Calculated properties

| crystal | space group | system | theory | remark | formation energy with the Fermi level at midgap [eV] |
|---|---|---|---|---|---|
| Zn3BeSe4 | P-43m | Se on Zn's site, in the growth that favours it most | r2SCAN with HSE06 band edges | further charges may be stable | 1.88 |